Simulation summary

compound & functional & remark & result \\
\hline
non-crystalline Ta–Hf–O (23.8 at.% Ta, 5.6 at.% Hf and 70.6 at.% O) & r2SCAN+rVV10 & a learned potential made the glass & mass per unit volume 7.901 g cm⁻³; Young's modulus of elasticity 102 GPa; average coordination number of the cations 5.76; mean bond length ⟨d⟩ 1.987 Å; ΔE_f -3.14 eV/atom \\
amorphous Zn68Ga20In12 oxide & r2SCAN with HSE06's shift & a learned potential made the glass & refractive index (633 nm) 2.026 \\
non-crystalline Si–O–N (38 at.% Si, 34.1 at.% O and 27.9 at.% N) & r2SCAN+rVV10 & a learned potential made the glass & mass per unit volume 2.636 g cm⁻³; Young's modulus of elasticity 146 GPa; average coordination number of the cations 3.99; mean bond length ⟨d⟩ 1.689 Å; ΔE_f -1.97 eV/atom \\
non-crystalline Hf–Zr–O–N (26.9 at.% Hf, 7.2 at.% Zr, 61.3 at.% O and 4.6 at.% N) & r2SCAN with HSE06's shift & a learned potential made the glass & theoretical band gap energy by the Tauc method 4.31 eV; refractive index (633 nm) 2.180 \\
melt-quenched amorphous IGTO (Sn:In:Ga = 67:25:8) & r2SCAN with HSE06's shift & a learned potential made the glass & theoretical band gap energy by the Tauc method 2.17 eV; refractive index (633 nm) 2.094 \\
non-crystalline In20.2Sn16.5O63.3 & r²SCAN & a learned potential made the glass & static dielectric constant 15.1 \\
amorphous Sn69In19W12 oxide & r2SCAN+rVV10 & a learned potential made the glass & mass per unit volume 6.612 g cm⁻³; Young's modulus of elasticity 104 GPa; average coordination number of the cations 5.73; mean bond length ⟨d⟩ 2.049 Å; ΔE_f -1.81 eV/atom \\
non-crystalline Al–Hf–O (19.4 at.% Al, 17.2 at.% Hf and 63.4 at.% O) & r2SCAN+rVV10 & a learned potential made the glass & mass per unit volume 6.662 g cm⁻³; Young's modulus of elasticity 149 GPa; average coordination number of the cations 5.49; mean bond length ⟨d⟩ 1.974 Å; ΔE_f -3.48 eV/atom \\
amorphous Hf70La16Al14 oxide & r2SCAN+rVV10 & a learned potential made the glass & mass per unit volume 8.157 g cm⁻³; Young's modulus of elasticity 126 GPa; average coordination number of the cations 6.23; mean bond length ⟨d⟩ 2.148 Å; ΔE_f -3.68 eV/atom \\
non-crystalline Al–Ti–O (33.9 at.% Al, 5.1 at.% Ti and 61 at.% O) & r2SCAN+rVV10 & a learned potential made the glass & mass per unit volume 3.262 g cm⁻³; Young's modulus of elasticity 156 GPa; average coordination number of the cations 4.70; mean bond length ⟨d⟩ 1.829 Å; ΔE_f -3.23 eV/atom \\
non-crystalline Si–Al–O (23.3 at.% Si, 12 at.% Al and 64.7 at.% O) & r2SCAN+rVV10 & a learned potential made the glass & mass per unit volume 2.376 g cm⁻³; Young's modulus of elasticity 80.8 GPa; average coordination number of the cations 4.01; mean bond length ⟨d⟩ 1.667 Å; ΔE_f -2.99 eV/atom \\
amorphous As24Sb23Ge11.5S41.5 & HSE06 & a learned potential made the glass & theoretical band gap excluding tail states 1.91 eV \\
amorphous Si66Zr19La15 oxynitride with 16% N & r2SCAN with HSE06's shift & a learned potential made the glass & theoretical band gap energy by the Tauc method 4.77 eV; refractive index (633 nm) 1.820 \\
non-crystalline Hf–Al–Zr–Ti–O (15.7 at.% Hf, 9.1 at.% Al, 7.7 at.% Zr, 2.4 at.% Ti and 65.2 at.% O) & r²SCAN & a learned potential made the glass & static dielectric constant 19.9 \\
amorphous Ta77Y23 oxide & r²SCAN & a learned potential made the glass & static dielectric constant 18.9 \\
non-crystalline GeAsPTe (atomic ratio Ge:As:P:Te = 40:20:9:31) & r2SCAN with HSE06's shift & a learned potential made the glass & refractive index (1550 nm) 4.649 \\
non-crystalline Hf–Al–O–N (27.4 at.% Hf, 11.2 at.% Al, 41.2 at.% O and 20.3 at.% N) & r2SCAN with HSE06's shift & a learned potential made the glass & theoretical band gap energy by the Tauc method 3.79 eV; refractive index (633 nm) 2.238 \\
non-crystalline Ta16.6Nb12O71.4 & r2SCAN+rVV10 & a learned potential made the glass & mass per unit volume 5.801 g cm⁻³; Young's modulus of elasticity 73.6 GPa; average coordination number of the cations 5.48; mean bond length ⟨d⟩ 1.947 Å; ΔE_f -2.93 eV/atom \\
non-crystalline SiN0.064 (ρ = 2.399 g/cm³) & r2SCAN+rVV10 & a learned potential made the glass & Young's modulus of elasticity 121 GPa; average number of nearest neighbors per atom 3.94; mean bond length ⟨d⟩ 2.299 Å; ΔE_f 0.169 eV/atom; pressure 0.82 GPa \\
non-crystalline Zn19.7In11.7Sn10.5O58.2 & r2SCAN+rVV10 & a learned potential made the glass & mass per unit volume 6.376 g cm⁻³; Young's modulus of elasticity 113 GPa; average coordination number of the cations 5.09; mean bond length ⟨d⟩ 2.068 Å; ΔE_f -1.69 eV/atom \\
non-crystalline In–Zr–Ga–O (19 at.% In, 9.9 at.% Zr, 9.1 at.% Ga and 62 at.% O) & r2SCAN+rVV10 & a learned potential made the glass & mass per unit volume 6.069 g cm⁻³; Young's modulus of elasticity 107 GPa; average coordination number of the cations 5.60; mean bond length ⟨d⟩ 2.099 Å; ΔE_f -2.37 eV/atom \\
amorphous Ni51Al25W24 & r²SCAN & a learned potential made the glass & mass per unit volume 10.52 g cm⁻³; average number of nearest neighbors per atom 12.3; mean bond length ⟨d⟩ 2.615 Å; ΔE_f -0.112 eV/atom \\
non-crystalline Si:H (63 at.% Si and 37 at.% H, ρ = 2.088 g/cm³) & r²SCAN & a learned potential made the glass & static dielectric constant 11.5 \\
non-crystalline Si–B–Al–Ti–O (14.1 at.% Si, 11.2 at.% B, 5.4 at.% Al, 5.4 at.% Ti and 63.9 at.% O) & r2SCAN+rVV10 & a learned potential made the glass & mass per unit volume 2.415 g cm⁻³; Young's modulus of elasticity 54.9 GPa; average coordination number of the cations 3.85; mean bond length ⟨d⟩ 1.623 Å; ΔE_f -2.90 eV/atom \\